DFT results

Pd₄Pt₇Sb (space group C2/m), 121Sb Mössbauer spectroscopy
functional: DFT-r2SCAN
chemical isomer shift of antimony with respect to InSb: 2.23 mm/s
Sb quadrupole coupling constant: 0.95 mm/s
antimony electric field gradient (Vzz): -2.16 ×10²¹ V/m²
EFG asymmetry (Sb): 0.28

C₆H₁₂N₂O₇Te (space group P-1)
functional: r²SCAN+rVV10
energy above the convex hull: 204 meV/atom
cohesive energy Ec: 4.40 eV per atom
ρ: 2.33 g/cm3
SOC-corrected formation energy: -0.597 eV per atom

TaRh₂Pt₃ (space group Fddd)
functional: DFT-r2SCAN
average interband ε₂ between 800 and 2500 nm: 84

Cs₃GeS₃ (space group C2/m)
functional: r²SCAN with spin–orbit coupling
VB spin splitting: 0.00 meV
valence-band spin-splitting coefficient α: 0.00 eV Å
magnitude of the conduction-band spin splitting: 0.00 meV
CB spin-splitting coefficient α: 0.00 eV Å

CaMg₃Ta₂N₆ (space group C2/m)
functional: DFT-HSE06
calculated direct band gap: 1.98 eV
calculated band gap with SOC: 1.78 eV
calculated direct band gap with SOC: 1.97 eV

Ba₂AgP (space group R3m)
functional: r²SCAN+rVV10
average Bader volume per Ba atom: 31.2 Å³
average Bader volume per Ag atom: 46.4 Å³
average Bader volume per P atom: 41.4 Å³

HfSiAs (space group P4/nmm)
functional: DFT-r2SCAN
density of states at the Fermi level with spin-orbit coupling: 0.31 per eV per atom

Cu5Si (space group Cm)
functional: DFT-r2SCAN
average volume per atom: 11.6 Å^3/atom